Simulation summary

1. B2 Ga3 P3 Sb2 (R3m), under biaxial strain of +1% in the (0001) plane: optB86b-vdW density of states within about 0.2 eV of the Fermi level 0.107 states/eV per atom
2. Ga1 Hf2 P1 (Cmcm): BEEF-vdW volume 18 Å³ per atom
3. ordered Ba0.5Sr0.5SnN2 (I-4): vdW-DF-cx theoretical smallest direct gap 1.170 eV
4. PbV2O6 (C222): PBEsol highest zone-centre vibration of the computed cell 952.6 cm⁻¹
5. Ca1 Mg1 S2 (P4/mmm): PBEsol energy of formation -1.8 eV per atom
6. Ba3 Lu4 O9 (R3): mBEEF (remark: doubtful: it includes the strain energy of another functional's geometry) energy of formation -3.5 eV per atom
7. Mg2HfZn3 (P4/mmm): PBEsol volume 17 Å³ per atom
8. Hf2 N2 Se1 (Immm): WC (remark: doubtful) mean electron mass 0.39 electron masses
9. K1 Rb1 Te5 (Cm): PET-OMat-S (machine-learned potential) bulk modulus 12 GPa
10. ordered Mg0.5Zn0.5O (Pmmn), under biaxial strain of +1.5% in the (100) plane: PBEsol on HSE06 bands with spin–orbit coupling electron mobility at 300 K (mean over directions) 229.5 cm²/(V s), electron mobility at 300 K (in the strained plane, on average) 241.7 cm²/(V s), electron mobility at 300 K (normal to the strained plane) 205.2 cm²/(V s)
11. Co1 Ni2 Pd1 (R3m), under biaxial strain of +1.2% in the (0001) plane: PET-OMat-S (machine-learned potential) energy relative to the unstrained cell 3.939 meV/atom, mean in-plane stress, positive in tension 4.249 GPa
12. Hf2 Rh1 Zr1 (P4/mmm), uniaxial strain ε = +1.6% along [110]: SG4 lowest optical phonon at the zone centre (negative if imaginary) 78.54 cm⁻¹
13. Cd2Hg2SSe3 (P3m1): LDA shear modulus (Hill average) 15.36 GPa, Young's modulus (Hill average) 42.43 GPa, elastic constant C11 80.58 GPa, elastic constant C12 51.86 GPa, elastic constant C13 44.40 GPa, elastic constant C33 93.14 GPa
14. Nb4 Pt1 (R-3m): PBEsol elastic constant C33 334.9 GPa, elastic constant C44 71.23 GPa, Poisson's ratio (Hill average) 0.349, longitudinal speed of sound in a polycrystal 5.208 km/s, transverse speed of sound in a polycrystal 2.507 km/s, elastic Debye temperature 326.8 K
15. Cd1 Sn1 Te4 Zn2 (I-4): PBEsol (remark: without LO-TO splitting) top optical phonon 178 cm⁻¹
16. TiMoS3Se (Cm), on the lattice of TiZrS3Se: HSE03 theoretical band gap 0.0 eV
17. Al2 B2 In1 N5 (Imm2), [001] axis strained by +3%, remaining dimensions unchanged: r²SCAN theoretical band gap 2.4 eV
18. As3 Ba1 (C2/m), under biaxial strain of -0.8% in the (001) plane: HSE06 theoretical band gap 0.0 eV
19. Cu1 In1 Sb1 (P3m1): r²SCAN theoretical band gap 0.0 eV
20. O1 Y2 (Fddd): LDA density of states within about 0.4 eV of the Fermi level 0.702 states/eV per atom
21. Cd3 Mg1 S7 Zn3 (R3m): r²SCAN density 4.138 g/cm³, mean distance to the nearest neighbour 2.396 Å, lattice constant a 3.972 Å, lattice constant c 68.93 Å, mean distance from the S site to its 4 nearest neighbours 2.445 Å
22. SnGeSi4 (I-4m2), +3.6% shear strain between [110] and [001]: PET-OMAD-S (machine-learned potential) mean lattice thermal conductivity at 300 K 26.86 W/(m K), lattice thermal conductivity across the c axis at 300 K 31.14 W/(m K), lattice thermal conductivity along the c axis at 300 K 18.30 W/(m K), mean lattice thermal conductivity at 300 K with a single isotope of each element 29.41 W/(m K)
23. Al3 Nb5 (Cmmm): HSE06 volume 17 Å³ per atom
24. B2 P1 Sb1 (R3m), under biaxial strain of +1.5% in the (11-20) plane: PBEsol on HSE06 bands with spin–orbit coupling electron mobility at 300 K (mean over directions) 681.5 cm²/(V s), electron mobility at 300 K (in the strained plane, on average) 755.6 cm²/(V s), electron mobility at 300 K (normal to the strained plane) 533.4 cm²/(V s)
25. B2 Ca1 O7 Sc2 (R32), pressure: 2 GPa: PBEsol (remark: without LO-TO splitting) top optical phonon 1244 cm⁻¹
26. Pt5 Rh1 (P-62m): PET-OMat-S (machine-learned potential) lowest optical phonon at the zone centre (negative if imaginary) 36.90 cm⁻¹
27. Ag1 Cu1 La2 Si2 (P-6m2): SCAN theoretical band gap 0.0 eV
28. MgGeN2 (I-42d): PBEsol lattice constant a 4.697 Å, lattice constant c 8.536 Å, density 4.406 g/cm³, mean distance to the nearest neighbour 1.926 Å [measured: MgGeN2 (Pna21): density 4.41 g/cm³ (X-ray density, X-ray powder diffraction)]
29. Cl6 Hf1 Hg1 (R-3): PET-OMat-S (machine-learned potential) elastic constant C44 4.97 GPa, Poisson's ratio (Hill average) 0.339, longitudinal speed of sound in a polycrystal 2.251 km/s, transverse speed of sound in a polycrystal 1.110 km/s, elastic Debye temperature 123.5 K
30. Ca1 Ga2 Se2 Te2 (Cccm): HSE06 theoretical smallest direct gap 1.898 eV, hole mass (harmonic mean over directions) 0.519 m_e
31. Hf4 Mg3 Zr2 (P-1): mBEEF density of states within about 0.4 eV of the Fermi level 0.656 states/eV per atom, energy of mixing from MgZr2 and MgHf2 in the R-3m structure 3.422 meV/atom
32. Cr1 Fe1 W2 (Fm-3m): r²SCAN net moment 0.5 μB per atom